Computed values

PbRuP2 [#160], at p = 2 GPa
functional: PBEsol
volume: 21.5 Å³ per atom

RuFe3Pb4 [#146]
functional: PBE
volume: 20.0 Å³ per atom

spinel CdGa2O4 [Fd-3m], -1% uniaxial strain along [110]
functional: PBE
volume: 11.9 Å³ per atom

Ga4As3Sb [Amm2]
functional: PBEsol
volume: 24.1 Å³ per atom